Computed values

A W dopant on a Mo site in monoclinic Mo2HfO8 (C2/c, monoclinic) (1 of 8 replaced) was studied in hybrid DFT (HSE06), where its calculated widest band gap in the vicinity of the Fermi level equals 4.524 eV and its calculated gap between the highest occupied and lowest unoccupied levels equals 4.524 eV.